DFT results

InK3P2 in Ibam, orthorhombic was studied in HSEsol, where its calculated bandgap energy equals 1.53 eV.